DFT results

dissociative electron attachment to gas-phase TaCl3Br2 yielding Cl⁻ and TaCl2Br2 by ωB97M-V//ωB97X-D3(BJ) (remark: not checked against measurements) => thermodynamic threshold energy at 0 K -0.12 eV